Simulation summary

Compound & Case & Theory & Remark & Thermochemical threshold energy at 0 K [eV] \\
\hline
dissociative electron attachment to gas-phase VS producing V⁻ and S & - & B2GP-PLYP-D3(BJ)//ωB97X-D3(BJ) & not checked against measurements & 3.79 \\
gas-phase reaction e + TiF → Ti⁺ + F + 2e & - & CCSD(T)//ωB97X-D3(BJ) & not checked against measurements & 12.78 \\
the gas-phase ion-pair formation e⁻ + RhH(PF3)3 → Rh(PF3)3⁺ + H⁻ + e⁻ & - & PBE0-D3(BJ)//ωB97X-D3(BJ) & not checked against measurements & 9.82 \\
gas-phase ion-pair dissociation e⁻ + CF₂BrCF₂Br → CF₂BrCF₂⁺ + Br⁻ + e⁻ & parent molecule: 1,2-dibromotetrafluoroethane & CCSD(T)//ωB97X-D3(BJ) & not checked against measurements & 8.41 \\
gas-phase ion-pair dissociation e⁻ + SnF₄(PH₃) → SnF₃(PH₃)⁺ + F⁻ + e⁻ & - & r2SCAN-D4//ωB97X-D3(BJ) & not checked against measurements & 9.12 \\
the gas-phase dissociative ionization e⁻ + BH2(NMe3) → BH(NMe3)⁺ + H + 2 e⁻ & - & r2SCAN-D4//ωB97X-D3(BJ) & not checked against measurements & 9.79 \\
the gas-phase ion-pair formation e⁻ + CFCl → CF⁺ + Cl⁻ + e⁻ & - & r2SCAN-D4//ωB97X-D3(BJ) & not checked against measurements & 9.37 \\
fragmentation of gaseous As(NH₂)₃ into As(NH₂)₂ and NH₂⁻ upon electron capture & - & B2GP-PLYP-D3(BJ)//ωB97X-D3(BJ) & not checked against measurements & 2.31 \\
gas-phase dissociative electron attachment e⁻ + SiCl(OMe)3 → SiCl(OMe)2⁻ + OCH3 & - & ωB97M-V//ωB97X-D3(BJ) & not checked against measurements & 3.09 \\
gas-phase dissociative ionization e⁻ + Zn(OH)(hfac) → Zn(OH)⁺ + hfac + 2 e⁻ & hfac: hexafluoroacetylacetonato & ωB97M-V//ωB97X-D3(BJ) & not checked against measurements & 12.90 \\
gas-phase dissociative electron attachment e⁻ + BMe2(NEt2) → BMe(NEt2)⁻ + CH3 & - & PBE0-D3(BJ)//ωB97X-D3(BJ) & not checked against measurements & 4.47 \\
process e⁻ + Zn(GeH₃)Cl → ZnCl⁻ + GeH₃ (DEA, gas phase) & - & ωB97M-V//ωB97X-D3(BJ) & not checked against measurements & 0.81 \\
SbH(NH₂) + H⁻ channel of DEA to gaseous SbH₂(NH₂) & - & PBE0-D3(BJ)//ωB97X-D3(BJ) & not checked against measurements & 2.01 \\
gas-phase ion-pair formation e⁻ + SnH2(NHMe2) → SnH2⁻ + HNMe2⁺ + e⁻ & - & CCSD(T)//ωB97X-D3(BJ) & not checked against measurements & 8.20 \\
gas-phase ion-pair formation e⁻ + Nb(NtBu)(OH)2 → Nb(NtBu)(OH)⁺ + OH⁻ + e⁻ & - & ωB97M-V//ωB97X-D3(BJ) & not checked against measurements & 9.95 \\
the gas-phase dissociative ionization e⁻ + AsOBr3 → AsBr3⁺ + O + 2 e⁻ & - & CCSD(T)//ωB97X-D3(BJ) & not checked against measurements & 12.91 \\